DFT results

Task: estimate the r2SCAN+rVV10 result for TmSm2Tl3Se6 (C2/m).
Answer: nearest-neighbour Tm–Se distance 2.83 Å, nearest-neighbour Sm–Se distance 2.91 Å and nearest-neighbour Tl–Se distance 3.27 Å

Task: estimate the r2SCAN+rVV10 result for CaTlCsBr6 (P312).
Answer: nearest-neighbour Tl–Br distance 2.77 Å, nearest-neighbour Ca–Br distance 2.88 Å and nearest-neighbour Cs–Br distance 3.56 Å

Q: What does r2SCAN+rVV10 give for VOF3 (Pna21)?
A: The nearest-neighbour V–O distance is 1.57 Å and the nearest-neighbour V–F distance is 1.73 Å.

Q: What does r2SCAN+rVV10 give for In2HgCs2Cl6 (P-1)?
A: The nearest-neighbour In–Cl distance is 2.42 Å, the nearest-neighbour Cs–Cl distance is 3.46 Å and the nearest-neighbour Hg–Cl distance is 3.48 Å.